DFT-HSE06 predicts that B_Si–H complex near the SiO<sub>2</sub>/Si(001) interface (model 3) (d<sub>int</sub> = 7.7 Å (in Si, from interface #1)) (remark: one site in one model; one charge is only metastable; the passivant doesn't stay bonded at the defect; its depth differs with its charge; this method missed its lab check) has a (-1/-2) charge transition level above the Si VBM of 1.47 eV.

HISS gives an O vacancy near the interface of HfO<sub>2</sub>/SiO<sub>2</sub> on the (001) surface of Si (a-HfO<sub>2</sub> region, 0.1 Å from interface 3 (second interface of SiO<sub>2</sub> with HfO<sub>2</sub>), 2-fold Hf, 1-fold Si coordinated) (remark: one site in one model; a metastable level in HSE06; a lower structure may be missing; the same calculation in HSE06 missed its lab check) a (+2/+1) charge transition level above the Si VBM of 1.31 eV.